Computed values

## Si(111) surface with each topmost Si atom capped by a single CH3, etch step (*Si)3Si(CH3) + HF(g) + HF(g) → (*Si)2SiF(CH3) + *SiH + HF(g) (HF breaking the Si-Si back bond, with a second HF as the proton's relay), 1.15 nm² surface cell
r²SCAN+rVV10 results
remark: this method missed its lab check on barriers
activation energy Ea with respect to the adsorbed reactant state: 1.76 eV
relative TS energy (separated reactants = 0): 1.22 eV
activation energy of the reverse reaction starting from the adsorbed products: 1.49 eV
overall Ea (max. rise from any state to a later one, incl. desorption): 1.76 eV

## F-terminated amorphous SiO2 (4.1 F nm⁻²), reaction Ru(tmm)(CO)3 → Ru(tmm)(CO)2* + CO (Ru(tmm)(CO)3 = tricarbonyl(trimethylenemethane)ruthenium), 1.45 nm² supercell
optB88-vdW//r²SCAN+rVV10 results
remark: r2SCAN+rVV10 missed its lab check on barriers; a lower path may exist; one patch of a glass that a learned potential made; the slab has a lower form
reaction barrier from the adsorbed state: 2.14 eV
ETS − E(separated reactants): 1.23 eV